First-principles data

PET-OMat-S (machine-learned potential) run on scandium indium nitride ScIn₅N₆ [No. 157], arsenic at the nitrogen position (site 2 of 3), 1 in 18 finished: ΔE_sub = 1.26 eV
HSE06 run on molybdenum phosphide [No. 156], rhenium at the molybdenum position, 1 in 18 finished: density of states within about 0.4 eV of the Fermi energy = 0.300 states/eV per atom
r2SCAN run on intermetallic FePd₅Au₂ [No. 139], chromium at the iron position, 1 in 4 finished: unit-cell edge length a = 5.654 Å, lattice parameter c = 7.695 Å, ⟨d⟩ from the doped site to its 12 NNs = 2.822 Å, change in average atomic volume = 0.367 %
LDA run on magnesium lead tin selenide MgPb₂Sn₂Se₅ [No. 44] finished: theoretical E_gap (HOMO-LUMO) = 0.050 eV
PBEsol run on calcium zirconium iron silicide CaZrFe₄Si₄ [No. 123], aluminum at the silicon position (5-fold site), 1 in 16 (remark: doubtful: the cells may be in different spin or electronic states, so their differences needn't come from the stated change) finished: density of states within about 0.4 eV of the Fermi energy = 0.903 states/eV per atom, spin polarization around the Fermi energy = -3.54 %, net spin magnetisation per cell = 1.548 μ_B, largest atomic spin magnetic moment = 0.964 μ_B
r²SCAN+D3(BJ)+SOC run on BaPtAuBiSb (010) surface [No. 11], 4.8 Å film finished: density of states within about 0.2 eV of the Fermi energy = 0.460 states/eV per atom
PBEsol run on cesium rubidium copper antimonide Cs₂Rb₃CuSb₂ [No. 160] finished: ΔH_mix relative to Cs₅CuSb₂ (R3̄m) and Rb₅CuSb₂ (R3̄m) = -10.32 meV atom⁻¹, directionally averaged hole effective mass (harmonic mean) = 0.989 m₀
r2SCAN run on RuNi4Al5 [P4/mmm], Pb substituting for Al (site 3 of 3), 1 in 20 finished: ΔE_sub = 3.05 eV